Calculated properties

Q: What does optB86b-vdW give for a heterobilayer with MoSe2 on top of polar CuBiP2Se6 (2×2 MoSe2 overlayer on the face opposite Cu of a 1×1 polar layer strained to match it, polarization directed away from the overlayer) (remark: not checked against measurements)?
A: The valence band maximum relative to the vacuum above is -5.482 eV and the conduction band minimum relative to the vacuum above is -4.756 eV.

Task: estimate the rev-vdW-DF2 with spin-orbit coupling result for monolayer PtSe2 on a polar monolayer of CuInP2Se6 (√3×√3 on 1×1 cells, rotated by 30°, the polar layer strained to fit, the polar layer's dipole away from PtSe2, which lies on its side without the Cu) (remark: not checked against measurements).
Answer: valence band maximum relative to the vacuum above (at 0.60 of the way from Γ to M in the supercell's folded zone) -5.649 eV, share of the valence band maximum on layer 1 from the bottom 17 %, share of the valence band maximum on layer 2 from the bottom 83 %, conduction band minimum relative to the vacuum above (at Γ in the supercell's folded zone) -5.056 eV, share of the conduction band minimum on layer 1 from the bottom 93 % and share of the conduction band minimum on layer 2 from the bottom 7 %

Task: estimate the HSE06 on r2SCAN+rVV10 geometries result for the polar AbA BcB configuration of parallel bilayer WSe2 (with -1% biaxial strain applied, stacking notation starts at the bottom, capitals mark anions) (remark: not checked against measurements).
Answer: valence band maximum relative to the vacuum above (at K) -5.445 eV, share of the valence band maximum on layer 1 from the bottom 0.00 %, share of the valence band maximum on layer 2 from the bottom 100 %, conduction band minimum relative to the vacuum above (at 0.55 of the way from Γ to K) -3.488 eV, share of the conduction band minimum on layer 1 from the bottom 57 % and share of the conduction band minimum on layer 2 from the bottom 43 %

Q: What does optB86b-vdW give for a 5-layer stack of WS2 in AbA BcB CbC BcB AbA stacking (site letters run upward through the stack, cations lowercase and anions uppercase) (remark: not checked against measurements)?
A: The valence band maximum relative to the vacuum above is -5.286 eV and the conduction band minimum relative to the vacuum above is -4.186 eV.

Task: estimate the HSE06 on r2SCAN+rVV10 geometries result for single-layer Ga2S3 with an α-In2Se3-type structure (ε_biaxial = +2%, optimised from a polar initial guess, 4-coordinated metal side down and 6-coordinated side up) (remark: not checked against measurements).
Answer: valence band maximum relative to the vacuum above (at 0.32 of the way from Γ to M) -7.620 eV and conduction band minimum relative to the vacuum above (at Γ) -5.049 eV

Task: estimate the rev-vdW-DF2 result for the SnS2 (top)/GaS (bottom) bilayer with antiparallel orientation and AbbA BaC stacking (stacking notation starts at the bottom, capitals mark anions, common in-plane lattice imposed on the layers) (remark: not checked against measurements).
Answer: valence band maximum relative to the vacuum above -6.348 eV and conduction band minimum relative to the vacuum above -5.433 eV

Q: What does rev-vdW-DF2 with spin-orbit coupling give for a 180°-twisted PtS2 bilayer with AbC AcB stacking (layers pressed together at 4 GPa, registry given from bottom to top, anions as capital letters) (remark: not checked against measurements)?
A: The valence band maximum relative to the vacuum above (at 0.23 of the way from Γ to K) is -5.728 eV, the share of the valence band maximum on layer 1 from the bottom is 57 %, the share of the valence band maximum on layer 2 from the bottom is 43 %, the conduction band minimum relative to the vacuum above (at 0.50 of the way from Γ to M) is -4.872 eV, the share of the conduction band minimum on layer 1 from the bottom is 36 % and the share of the conduction band minimum on layer 2 from the bottom is 64 %.

Q: What does rev-vdW-DF2 with spin-orbit coupling give for a trilayer with MoS2 (AbA) at the bottom, MoS2 (BaB) in the middle and WS2 (AbA) on top (stacking notation starts at the bottom, capitals mark anions, common in-plane lattice imposed on the layers) (remark: not checked against measurements)?
A: The valence band maximum relative to the vacuum above (at Γ) is -5.547 eV, the share of the valence band maximum on layer 1 from the bottom is 15 %, the share of the valence band maximum on layer 2 from the bottom is 54 %, the share of the valence band maximum on layer 3 from the bottom is 31 %, the conduction band minimum relative to the vacuum above (at 0.53 of the way from Γ to K) is -4.487 eV and the share of the conduction band minimum on layer 1 from the bottom is 37 %.

Q: What does optB86b-vdW give for an R-type H-MoTe2 homobilayer with AbA BcB registry (site letters run upward through the stack, cations lowercase and anions uppercase) (remark: not checked against measurements)?
A: The valence band maximum relative to the vacuum above is -5.038 eV and the conduction band minimum relative to the vacuum above is -4.020 eV.

Task: estimate the optB86b-vdW result for a parallel bilayer of SnS2 on HfS2 in AbC AbC stacking (sites lettered from the bottom, anions in capitals, strained to a common lattice) (remark: not checked against measurements).
Answer: valence band maximum relative to the vacuum above -6.588 eV and conduction band minimum relative to the vacuum above -5.453 eV

Q: What does rev-vdW-DF2 give for a bilayer of H-MoSTe (S-Mo-Te from the bottom) on MoSe2 in AbA BcB stacking (stacking notation starts at the bottom, capitals mark anions, common in-plane lattice imposed on the layers) (remark: not checked against measurements)?
A: The valence band maximum relative to the vacuum above is -3.922 eV and the conduction band minimum relative to the vacuum above is -3.532 eV.

Task: estimate the optB86b-vdW result for a 4-layer stack of InSe in AbbA CaaC BccB CbbC stacking (site letters run upward through the stack, cations lowercase and anions uppercase) (remark: not checked against measurements).
Answer: valence band maximum relative to the vacuum above -5.607 eV and conduction band minimum relative to the vacuum above -4.924 eV

Task: estimate the rev-vdW-DF2 with spin-orbit coupling result for an antiparallel bilayer of SnS2 on H-MoTe2 in AbA BaC stacking (sites lettered from the bottom, anions in capitals, strained to a common lattice) (remark: not checked against measurements; rough, as the gap is nearly or fully closed).
Answer: valence band maximum relative to the vacuum above (at K) -5.361 eV, share of the valence band maximum on layer 1 from the bottom 100 %, share of the valence band maximum on layer 2 from the bottom 0.00 %, conduction band minimum relative to the vacuum above (at M) -5.340 eV, share of the conduction band minimum on layer 1 from the bottom 10 % and share of the conduction band minimum on layer 2 from the bottom 90 %

Q: What does LDA give for the polar AbA BcB configuration of parallel bilayer MoS2 (with +4% biaxial strain applied, stacking notation starts at the bottom, capitals mark anions) (remark: not checked against measurements)?
A: The valence band maximum relative to the vacuum above is -5.412 eV and the conduction band minimum relative to the vacuum above is -5.049 eV.

Q: What does optB86b-vdW give for a 3-layer stack of WSi2N4 in AbBcBbA CaAbAaC AbBcBbA stacking (sites lettered from the bottom, anions in capitals) (remark: not checked against measurements)?
A: The valence band maximum relative to the vacuum above is -5.144 eV and the conduction band minimum relative to the vacuum above is -3.233 eV.

Task: estimate the optB86b-vdW result for an antiparallel bilayer of SnSe2 in AbC AcB stacking (under a vertical pressure of 8 GPa, sites lettered from the bottom, anions in capitals) (remark: not checked against measurements).
Answer: valence band maximum relative to the vacuum above -5.721 eV and conduction band minimum relative to the vacuum above -5.370 eV

Q: What does HSE06 on r2SCAN+rVV10 geometries give for a 3-layer stack of GaS in AbbA CaaC AccA stacking (site letters run upward through the stack, cations lowercase and anions uppercase) (remark: not checked against measurements)?
A: The valence band maximum relative to the vacuum above (at 0.12 of the way from Γ to M) is -6.353 eV, the share of the valence band maximum on layer 1 from the bottom is 25 %, the share of the valence band maximum on layer 2 from the bottom is 52 %, the share of the valence band maximum on layer 3 from the bottom is 23 %, the conduction band minimum relative to the vacuum above (at M) is -3.705 eV and the share of the conduction band minimum on layer 1 from the bottom is 16 %.

Task: estimate the rev-vdW-DF2 result for monolayer MoSSe (Se-Mo-S from bottom to top) on monolayer WSe2 with AbA BcB stacking (stacking notation starts at the bottom, capitals mark anions, common in-plane lattice imposed on the layers) (remark: not checked against measurements).
Answer: valence band maximum relative to the vacuum above -6.041 eV and conduction band minimum relative to the vacuum above -4.762 eV

Task: estimate the HSE06 on r2SCAN+rVV10 geometries result for monolayer WS2 on a polar monolayer of α-In2Se3-type Ga2S3 (2×2 on √3×√3 cells, rotated by 30°, the polar layer strained to fit, the polar layer's dipole away from WS2, which lies on its sixfold side) (remark: not checked against measurements).
Answer: valence band maximum relative to the vacuum above (at K in the supercell's folded zone) -6.127 eV, share of the valence band maximum on layer 1 from the bottom 0.00 %, share of the valence band maximum on layer 2 from the bottom 100 %, conduction band minimum relative to the vacuum above (at Γ in the supercell's folded zone) -5.001 eV, share of the conduction band minimum on layer 1 from the bottom 98 % and share of the conduction band minimum on layer 2 from the bottom 2 %

Q: What does optB86b-vdW give for a vdW bilayer of GaSe with zero twist angle and AbbA BccB stacking (site letters run upward through the stack, cations lowercase and anions uppercase) (remark: not checked against measurements)?
A: The valence band maximum relative to the vacuum above is -5.650 eV and the conduction band minimum relative to the vacuum above is -4.192 eV.

Q: What does HSE06 on r2SCAN+rVV10 geometries give for a 5-layer stack of BN in Ab Ba Ac Ba Ab stacking (site letters run upward through the stack, cations lowercase and anions uppercase) (remark: not checked against measurements)?
A: The valence band maximum relative to the vacuum above (at 0.95 of the way from Γ to K) is -6.625 eV, the share of the valence band maximum on layer 1 from the bottom is 31 %, the share of the valence band maximum on layer 2 from the bottom is 19 %, the share of the valence band maximum on layer 3 from the bottom is 0.00 %, the share of the valence band maximum on layer 4 from the bottom is 19 % and the share of the valence band maximum on layer 5 from the bottom is 31 %.

Q: What does r2SCAN+rVV10 give for a heterobilayer with HfSe2 on top of polar CuInP2Se6 (√3×√3 supercell stacked on 1×1 with a 30° rotation, lattice mismatch taken up by the polar layer, whose dipole points towards the HfSe2 on its side with Cu) (remark: not checked against measurements)?
A: The valence band maximum relative to the vacuum above (at Γ in the supercell's folded zone) is -5.783 eV, the share of the valence band maximum on layer 1 from the bottom is 97 %, the share of the valence band maximum on layer 2 from the bottom is 3 %, the conduction band minimum relative to the vacuum above (at M in the supercell's folded zone) is -4.976 eV, the share of the conduction band minimum on layer 1 from the bottom is 1 % and the share of the conduction band minimum on layer 2 from the bottom is 99 %.

Task: estimate the rev-vdW-DF2 with spin-orbit coupling result for a 180°-twisted HfS2 bilayer with AbC AcB stacking (layers pressed together at 4 GPa, registry given from bottom to top, anions as capital letters) (remark: not checked against measurements).
Answer: valence band maximum relative to the vacuum above (at Γ) -6.382 eV, share of the valence band maximum on layer 1 from the bottom 58 %, share of the valence band maximum on layer 2 from the bottom 42 %, conduction band minimum relative to the vacuum above (at M) -5.344 eV, share of the conduction band minimum on layer 1 from the bottom 40 % and share of the conduction band minimum on layer 2 from the bottom 60 %

Q: What does rev-vdW-DF2 give for a bilayer of WSSe (S-W-Se from the bottom) on MoSSe (Se-Mo-S from the bottom) in AbA CbC stacking (stacking notation starts at the bottom, capitals mark anions, common in-plane lattice imposed on the layers) (remark: not checked against measurements)?
A: The valence band maximum relative to the vacuum above is -4.795 eV and the conduction band minimum relative to the vacuum above is -3.846 eV.

Task: estimate the rev-vdW-DF2 with spin-orbit coupling result for the polar AbA BcB configuration of parallel bilayer MoSe2 (layers pressed together at 1 GPa, registry given from bottom to top, anions as capital letters) (remark: not checked against measurements).
Answer: valence band maximum relative to the vacuum above (at Γ) -5.281 eV, share of the valence band maximum on layer 1 from the bottom 47 %, share of the valence band maximum on layer 2 from the bottom 53 %, conduction band minimum relative to the vacuum above (at 0.56 of the way from Γ to K) -4.217 eV, share of the conduction band minimum on layer 1 from the bottom 60 % and share of the conduction band minimum on layer 2 from the bottom 40 %

Q: What does PBEsol with spin-orbit coupling give for the SnS-type SnTe monolayer (ε_biaxial = +4%, optimised from a polar initial guess) (remark: not checked against measurements)?
A: The valence band maximum relative to the vacuum above (at 0.76 of the way from Γ to X) is -4.475 eV and the conduction band minimum relative to the vacuum above (at 0.80 of the way from Γ to X) is -3.675 eV.

Q: What does HSE06 on r2SCAN+rVV10 geometries give for an SnS-type monolayer of SnSe (relaxed from a polar start) (remark: not checked against measurements)?
A: The valence band maximum relative to the vacuum above (at 0.78 of the way from Γ to X) is -4.744 eV and the conduction band minimum relative to the vacuum above (at 0.84 of the way from Γ to Y) is -3.134 eV.

Task: estimate the rev-vdW-DF2 result for a heterobilayer with HfS2 on top of polar CuInP2S6 (polar layer strained into a √3×√3 on 1×1 coincidence cell at 30° rotation, its side without copper facing HfS2 and its dipole pointing the opposite way) (remark: not checked against measurements).
Answer: valence band maximum relative to the vacuum above -6.526 eV and conduction band minimum relative to the vacuum above -5.353 eV

Q: What does HSE06 on r2SCAN+rVV10 geometries give for an α-In2Se3-like Ga2Se3 homobilayer in AcBbA BcCaB registry (bottom layer tetrahedral side up, top layer tetrahedral side down) (site letters run upward through the stack, cations lowercase and anions uppercase) (remark: not checked against measurements)?
A: The valence band maximum relative to the vacuum above (at 0.32 of the way from Γ to M) is -6.627 eV, the share of the valence band maximum on layer 1 from the bottom is 3 %, the share of the valence band maximum on layer 2 from the bottom is 97 %, the conduction band minimum relative to the vacuum above (at Γ) is -4.970 eV, the share of the conduction band minimum on layer 1 from the bottom is 50 % and the share of the conduction band minimum on layer 2 from the bottom is 50 %.

Q: What does HSE06 on r2SCAN+rVV10 geometries give for a parallel bilayer of MgCl2 on H-MoTe2 in AbA CaB stacking (stacking notation starts at the bottom, capitals mark anions, common in-plane lattice imposed on the layers) (remark: not checked against measurements)?
A: The valence band maximum relative to the vacuum above (at K) is -5.096 eV, the share of the valence band maximum on layer 1 from the bottom is 100 %, the share of the valence band maximum on layer 2 from the bottom is 0.00 %, the conduction band minimum relative to the vacuum above (at K) is -3.653 eV, the share of the conduction band minimum on layer 1 from the bottom is 100 % and the share of the conduction band minimum on layer 2 from the bottom is 0.00 %.

Q: What does rev-vdW-DF2 give for a heterobilayer with GaS on top of polar CuInP2S6 (√3×√3 supercell stacked on 1×1 with a 30° rotation, lattice mismatch taken up by the polar layer, whose dipole points towards the GaS on its side with Cu) (remark: not checked against measurements)?
A: The valence band maximum relative to the vacuum above is -6.080 eV and the conduction band minimum relative to the vacuum above is -4.592 eV.

Task: estimate the PBEsol result for the NbOI2-type NbOBr2 monolayer (at -2% strain along the halogen-bridged axis with the other axis held, relaxed from a polar start) (remark: not checked against measurements).
Answer: valence band maximum relative to the vacuum above -5.643 eV and conduction band minimum relative to the vacuum above -4.840 eV